| formula | symmetry | case | theory | calculated energy band gap [eV] |
|---|---|---|---|---|
| YScN<sub>2</sub> | P4/mmm | (110) slab, 11.7-Å-thick slab | HSE | 0.99 |